crystal, case, theory, remark, result
uncovered Pt(111) surface, "reaction NMe2* + H* → HNMe2 (ligand's removal by adsorbed hydrogen; following HNMe2 → NMe2* + H*), cell cross-section 1.07 nm² parallel to the surface", r2SCAN+rVV10, its electronic state is in doubt, Bader charge on the reacting N atom in the transition state -0.93 e; Bader charge on the reacting H atom in the transition state 0.13 e
α-cristobalite SiO2(101) with 4.9 single silanols per nm², "band of the rock of CH3 bonded to C (mixed with the wag of CH2 bonded to C and Mo; the lower in wavenumber of 2 such; one mode per cell) at the reacting site after the step O-MoCl4* + BEt3 → O-MoEtCl3* + BEt2Cl (earlier: MoCl5 binds at O-H and loses Cl as HCl), 1.6 nm² cell", rev-vdW-DF2, such values missed their lab check in r2SCAN+rVV10; the product may have lower forms, ω_harm 874 cm-1
free-standing slab model of the anatase (I41/amd) TiO2 (101) surface containing 6 cation layers, "2×1 cell, bare, 1 Sr_Ti + 1 V_O per 39 Å² cell, dopants in the second cation layer", r2SCAN on r2SCAN+rVV10 geometries, the same calculation in r2SCAN+rVV10 missed its lab check, "ΔE_seg from the slab center, negative if favorable -0.587 eV per Sr"
gaseous InCl2(NEt2), name: dichloro(diethylamido)indium, G0W0@ωB97X-D3(BJ)//ωB97X-D3(BJ), not checked against measurements, "negative of the energy of occupied level 8 relative to vacuum, counted from the highest, degenerate levels grouped 13.4 eV; negative of the energy of occupied level 9 relative to vacuum, counted from the highest, degenerate levels grouped 13.9 eV; negative of the energy of occupied level 10 relative to vacuum, counted from the highest, degenerate levels grouped 14.6 eV; negative of the energy of occupied level 11 relative to vacuum, counted from the highest, degenerate levels grouped 16.1 eV; negative of the energy of occupied level 12 relative to vacuum, counted from the highest, degenerate levels grouped 16.3 eV; negative of the energy of occupied level 13 relative to vacuum, counted from the highest, degenerate levels grouped 19.4 eV"